1. ordered SrZr0.5Ti0.5O3 in I4/m: r²SCAN with spin–orbit coupling SOC-induced valence-band spin splitting 0.00 meV, valence-band spin-splitting strength αv 0.00 eV Å, CB spin splitting 0.00 meV, spin-splitting parameter α of the conduction band 0.00 eV Å
2. KTl2Zn2F7 in I4/mmm: r²SCAN with spin–orbit coupling SOC-induced valence-band spin splitting 0.00 meV, valence-band spin-splitting strength αv 0.00 eV Å, CB spin splitting 0.00 meV, spin-splitting parameter α of the conduction band 0.00 eV Å
3. SrMgAsH in P4/nmm: r²SCAN with spin–orbit coupling SOC-induced valence-band spin splitting 0.00 meV, valence-band spin-splitting strength αv 0.00 eV Å, CB spin splitting 0.00 meV, spin-splitting parameter α of the conduction band 0.00 eV Å
4. Ba2UO2N2 in I4/mmm: r²SCAN with spin–orbit coupling SOC-induced valence-band spin splitting 0.00 meV, valence-band spin-splitting strength αv 0.00 eV Å, CB spin splitting 0.00 meV, spin-splitting parameter α of the conduction band 0.00 eV Å
5. AgHgI in Pm: r²SCAN with spin–orbit coupling SOC-induced valence-band spin splitting 30 meV, CB spin splitting 92 meV
6. Sr2SnSe2S2 in P2_1/m: r²SCAN with spin–orbit coupling SOC-induced valence-band spin splitting 0.00 meV, valence-band spin-splitting strength αv 0.00 eV Å, CB spin splitting 0.00 meV, spin-splitting parameter α of the conduction band 0.00 eV Å
7. Cs3As2Cl9 in P-3m1: r²SCAN with spin–orbit coupling SOC-induced valence-band spin splitting 0.00 meV, valence-band spin-splitting strength αv 0.00 eV Å, CB spin splitting 0.00 meV, spin-splitting parameter α of the conduction band 0.00 eV Å
8. 3R beta-CuSCN in R3m: r²SCAN with spin–orbit coupling SOC-induced valence-band spin splitting 0.00 meV, CB spin splitting 14 meV
9. Cs2Ge3Cl8 in C2/m: r²SCAN with spin–orbit coupling SOC-induced valence-band spin splitting 0.00 meV, valence-band spin-splitting strength αv 0.00 eV Å, CB spin splitting 0.00 meV, spin-splitting parameter α of the conduction band 0.00 eV Å
10. La2YCuTe5 in Cmc21: r²SCAN with spin–orbit coupling SOC-induced valence-band spin splitting 7 meV, valence-band spin-splitting strength αv 0.36 eV Å, CB spin splitting 5 meV, spin-splitting parameter α of the conduction band 0.18 eV Å
11. KLiPbF6 in P-31c: r²SCAN with spin–orbit coupling SOC-induced valence-band spin splitting 0.00 meV, valence-band spin-splitting strength αv 0.00 eV Å, CB spin splitting 0.00 meV, spin-splitting parameter α of the conduction band 0.00 eV Å
12. Sn4GeTe5 in R-3m: r²SCAN with spin–orbit coupling SOC-induced valence-band spin splitting 0.00 meV, valence-band spin-splitting strength αv 0.00 eV Å, CB spin splitting 0.00 meV, spin-splitting parameter α of the conduction band 0.00 eV Å